formula & space group & system & functional & remark & nuclear quadrupole coupling constant for niobium-93 [MHz] \\
\hline
monoclinic HfO2 & P21/c & Nb on Hf's site next to Zr on Hf's site, charge 0, spin 1/2, about C1 symmetry, nucleus: Nb with 7 O at 2.00 to 2.26 Å, part of the defect and with the most spin & r2SCAN on HSE06 geometries & not checked against measurements & 114 \\
monoclinic ZrO2 & - & complex of the fluorine interstitial and a niobium atom occupying a zirconium lattice site, charge +1, spin 1/2, about C1 symmetry, nucleus: Nb with 7 O at 1.91 to 2.33 Å, part of the defect, 3.91 Å from the atom with the most spin & r2SCAN on HSE06 geometries & not checked against measurements; a lower, rearranged state exists & -79.3 \\